{"formula": "LuScNi2Sb2", "sg": "R3m", "case": "neutral Sc-on-Lu antisite, 24-atom cell, from the pure elements", "xc": "DFT-PBE", "remark": "doubtful: it includes the strain energy of another functional's geometry", "energy of formation [eV]": -0.20}
{"formula": "rhombohedral LaBi₂FeO₆ (lanthanum bismuth iron oxide)", "sg": "R3", "case": "Fe(Bi)× (site 1 of 2), 30-atom supercell, referenced to the pure elements", "xc": "WC", "remark": "doubtful: it includes the strain energy of another functional's geometry", "energy of formation [eV]": 0.85}
{"formula": "CaLaSn", "sg": "P63/mmc", "case": "neutral La vacancy, 36-atom cell, from the pure elements", "xc": "DFT-r2SCAN", "energy of formation [eV]": 0.42}
{"formula": "cubic HfTa₃C₄ (hafnium tantalum carbide)", "sg": "Pm3̄m", "case": "Hf(Ta)×, 32-atom supercell, referenced to the pure elements", "xc": "LAK", "remark": "doubtful: it includes the strain energy of another functional's geometry", "energy of formation [eV]": -0.93}
{"formula": "rhombohedral PtTe (platinum telluride)", "sg": "R3̄m", "case": "Teᵢ×, (0001) biaxial strain ε = +1%, 28-atom cell, Te-rich limit", "xc": "PET-OMAD-S (machine-learned potential)", "energy of formation [eV]": 0.94}
{"formula": "M'-yttrium tantalate", "sg": "P2/c", "case": "Liᵢ×, 24-atom supercell, referenced to the pure elements", "xc": "RPBE", "remark": "doubtful: it includes the strain energy of another functional's geometry", "energy of formation [eV]": 1.55}
{"formula": "orthorhombic HfSnO₄ (hafnium tin oxide)", "sg": "Cmmm", "case": "Sn(Hf)×, 24-atom supercell, referenced to the pure elements", "xc": "revPBE", "remark": "doubtful: it includes the strain energy of another functional's geometry", "energy of formation [eV]": 5.47}
{"formula": "monoclinic ordered Ge₁.₂₅Si₀.₇₅C", "sg": "Pm", "case": "V(C)× (site 4 of 4), 24-atom supercell, referenced to the pure elements", "xc": "PET-OMat-S (machine-learned potential)", "energy of formation [eV]": -0.53}
{"formula": "trigonal MgCdZn₂O₄ (magnesium cadmium zinc oxide)", "sg": "P3m1", "case": "V(Mg)×, 32-atom supercell, referenced to the pure elements", "xc": "DFT-PBEsol", "energy of formation [eV]": 8.22}
{"formula": "monoclinic Al₂GaIn₂N₈Y₃", "sg": "Cm", "case": "Gaᵢ×, 32-atom supercell, referenced to the pure elements", "xc": "DFT-r2SCAN", "energy of formation [eV]": 5.24}
{"formula": "monoclinic Al₃AsGa₂P₄", "sg": "Cm", "case": "Ga(P)× (site 3 of 4), 30-atom supercell, referenced to the pure elements", "xc": "DFT-r2SCAN", "remark": "doubtful: it includes the strain energy of another functional's geometry", "energy of formation [eV]": 4.03}
{"formula": "ZrTa2C3", "sg": "P2/m", "case": "neutral Ta vacancy (site 1 of 3), 24-atom cell, from the pure elements", "xc": "SevenNet-l3i5 (machine-learned potential)", "energy of formation [eV]": 5.06}
{"formula": "In2Ga4P3Sb3", "sg": "Pmm2", "case": "neutral In-on-Ga antisite (next to 4 P), 24-atom cell, from the pure elements", "xc": "r²SCAN+D4", "remark": "doubtful: it includes the strain energy of another functional's geometry", "energy of formation [eV]": 0.00}
{"formula": "rutile iridium oxide", "case": "V(O)×, 24-atom simulation cell, O-rich chemical potentials", "xc": "MACE-MPA-0 (machine-learned potential)", "energy of formation [eV]": 3.86}
{"formula": "LiBa3N", "sg": "P63/mmc", "case": "neutral Li vacancy, 30-atom cell, from the pure elements", "xc": "DFT (LDA)", "remark": "doubtful: it includes the strain energy of another functional's geometry", "energy of formation [eV]": 0.39}
{"formula": "hexagonal lanthanum oxide", "case": "V(O)× (4-fold site), (0001) biaxial strain ε = +1.5%, 30-atom cell, La-rich limit", "xc": "DFT-PBEsol", "energy of formation [eV]": 0.85}
{"formula": "monoclinic ordered Ge₀.₂₅Si₀.₇₅O₂", "sg": "C2", "case": "V(Si)× (site 2 of 2), 24-atom supercell, referenced to the pure elements", "xc": "DFT-PBE", "energy of formation [eV]": 15.10}
{"formula": "tetragonal Ba₂ScTaO₆ (barium scandium tantalum oxide)", "sg": "P4/mmm", "case": "V(O)× (next to 2 Sc), 30-atom supercell, referenced to the pure elements", "xc": "SevenNet-l3i5 (machine-learned potential)", "energy of formation [eV]": 5.28}
{"formula": "HfZr2N3", "sg": "I4/mmm", "case": "neutral H interstitial, 30-atom cell, from the pure elements", "xc": "DFT-r2SCAN", "remark": "doubtful: it includes the strain energy of another functional's geometry", "energy of formation [eV]": 1.43}
{"formula": "orthorhombic silver indium sulfide", "sg": "Fdd2", "case": "V(S)×, 32-atom supercell at -1% equibiaxial strain parallel to (110), pure elements as reservoirs", "xc": "PET-MAD-S 1.6 (machine-learned potential)", "energy of formation [eV]": 1.87}
{"formula": "Ga3AlN2P2", "sg": "Cm", "case": "neutral Al vacancy, 32-atom cell, from the pure elements", "xc": "r²SCAN+D3(BJ)-ATM", "remark": "doubtful: it includes the strain energy of another functional's geometry", "energy of formation [eV]": 4.45}
{"formula": "tetragonal SrPd₂As₂ (strontium palladium arsenide)", "sg": "P4/nmm", "case": "Pd(As)× (5-fold site), 30-atom supercell, referenced to the pure elements", "xc": "MACE-MPA-0 (machine-learned potential)", "energy of formation [eV]": 1.23}
{"formula": "In2ScAlO4", "sg": "P-3m1", "case": "neutral Al-on-Sc antisite, 32-atom cell, from the pure elements", "xc": "optB88-vdW", "remark": "doubtful: it includes the strain energy of another functional's geometry", "energy of formation [eV]": 1.42}
{"formula": "NbV3O8", "sg": "Cmmm", "case": "neutral O vacancy (site 3 of 3), 24-atom cell, from the pure elements", "xc": "r²SCAN+rVV10", "remark": "doubtful: it includes the strain energy of another functional's geometry", "energy of formation [eV]": 4.00}